Simulation summary

According to TASK, molybdenum-site iron (FeMo) in 3R-MoTe2 (#160) (dopant: Fe, 14.3%) has a total spin moment m_s of the cell of 2 μB and a highest spin magnetic moment among all atomic sites of 2.774 μB.

According to LDA, monoclinic InGaAlBP4 (#8) has a calculated energy band gap of 0.48 eV.